Within HSE06 ΔSCF on r2SCAN geometries, an O atom (neighbours Ga at 1.84 Å (which has 3 O), Zn at 1.87 Å (4 O), Zn at 1.92 Å (4 O); 2.97 Å from the defect) at an O vacancy holding one H (charge -1; as H on metal; the missing O was bonded to 1 Ga and 3 Zn; nearest metals Ga at 1.7 Å, Zn at 1.8 Å, Zn at 2.1 Å, Ga at 3.7 Å and In at 3.7 Å) in low-density amorphous structure of InGaZnO$_{4}$ at 4.75 grams per cubic centimetre (remark: not checked against measurements; a learned potential made the glass; it may ionize in a larger cell; metals trap two of the electrons, and in HSE06 such forms are almost never as stable as charge +1; without the cell's charged background, about 0.2 eV higher per unit of positive charge) is found to have an O 1s XPS binding energy shift vs. the mean over O atoms in the defect-free film of -0.97 eV.